Simulation summary

Crystal; Symmetry; Theory; Result
La2ONBr; C2/m; r2SCAN meta-GGA; formation energy -2.6 eV/atom
Sc2CrAuC; P4/mmm; r2SCAN meta-GGA; "scandium 3d density of states at the Fermi energy per eV per scandium atom 0.40; chromium 3d density of states at the Fermi energy per eV per chromium atom 0.46; gold 5d density of states at the Fermi energy per eV per gold atom 0.091; carbon 2p density of states at the Fermi energy per eV per carbon atom 0.11"
Y₂Zr₃Ni₂; No. 12; r2SCAN meta-GGA; "V_zz(Y) -5.69 ×10²¹ V/m²; quadrupole asymmetry parameter for yttrium 0.01; V_zz(Ni) 7.14 ×10²¹ V/m²; quadrupole asymmetry parameter for nickel 0.43; size of the Ni NMR quadrupolar coupling C_Q 28.0 MHz; max. NQR freq. (Ni) 14.4 MHz"
MgZn₂Cr₃O₈; No. 166; r2SCAN+U; cell volume per atom 10 Å3/atom